Computed values

According to r²SCANh, BiNaK2 [#194] (-2% isotropic strain within the (0001) plane) has a computed bandgap energy of 0.70 eV.

At the optB86b-vdW level, Ga7Pd [#225] shows a mean density of states in a window of roughly ±0.2 eV centred on EF of 0.426 states/eV per atom.

At the DFT-HSE06 level, Zn3MgS2Se2 [#156] (constrained to the CdZn3S2Se2 lattice) shows a computed bandgap energy of 2.64 eV.

According to DFT-HSE06, KAs4O6Cl [P6/mmm] has a computed bandgap energy of 4.69 eV.

At the DFT-PBEsol level, PbGe2Si2 [#44] shows a mean density of states in a window of roughly ±0.2 eV centred on EF of 0.089 states/eV per atom, a G_VRH of 34.52 GPa, a VRH-averaged elastic modulus E of 87.25 GPa, a Poisson's ratio (Voigt–Reuss–Hill average) of 0.264, a polycrystalline P-wave velocity of 4.417 km/s and a polycrystalline shear wave velocity of 2.502 km/s.

According to DFT-r2SCAN, AgSc3Mg2 [#123] has an a-axis length of 3.521 Å, a cell length c of 10.66 Å, a density of 3.660 g/cm^3 and an average nearest-neighbour interatomic distance of 3.032 Å.

According to DD-r²SCANH, B2PAs [P-4m2] has a computed smallest valence-to-conduction band gap at the same k-point of 2.078 eV.

At the PET-OMAD-S (machine-learned potential) level, Ag2LaAl [#166] shows a cell volume per atom of 22.2 Å^3/atom.

According to DFT-PBEsol, AlHg2LiSe4 [#82] (+1% isotropic strain within the (110) plane) (remark: doubtful) has a static dielectric constant κ of 14.5.

According to PET-MAD-S 1.6+D3(BJ) (machine-learned potential), NaSnAlF6 [P1] (remark: doubtful: it relaxed to a cell whose proportions differ from the given one's by over 8%) has a G_VRH of 16.10 GPa, a VRH-averaged elastic modulus E of 40.34 GPa, a Poisson's ratio (Voigt–Reuss–Hill average) of 0.253, a polycrystalline P-wave velocity of 3.470 km/s, a polycrystalline shear wave velocity of 1.997 km/s and a Debye temperature derived from elastic moduli of 281.4 K.

At the rVV10 level, In2Sb2S3Se3 [#160] (+2% isotropic strain within the (0001) plane) shows a cell volume per atom of 26.2 Å^3/atom.

At the DFT-PBEsol level, B1 magnesium selenide (-1.5% axial strain in the [111] direction) shows a static dielectric constant κ of 16.8.

At the rVV10 level, Sn2S3 (tin sesquisulfide) [#12] shows a mean density of states in a window of roughly ±0.4 eV centred on EF of 0.434 states/eV per atom and a maximum phonon frequency at Γ (simulation cell) of 268.8 1/cm.

According to optB88-vdW, In2Ba [#191] has a formation enthalpy of -0.47 eV per atom.

At the DFT (LDA) level, Al2S2Se [Imm2] shows an average electron effective mass of 0.37 m_e.

According to r²SCAN+D3(BJ), FrAgCu2Se2 [C2/m] (+2% biaxial strain in the (010) plane) has a lowest zone-centre optic mode frequency (negative when imaginary) of 40.96 1/cm, an orientationally averaged electronic relative permittivity εr,∞ of 4.865 and a long-wavelength index of refraction (isotropic average) of 2.206.